1. gaseous Cr(PF3)2, name: bis(trifluorophosphine)chromium: ωB97X-D3(BJ) central atom–ligand distance d(Cr–P) 2.259 Å, ∠P–Cr–P 90 degrees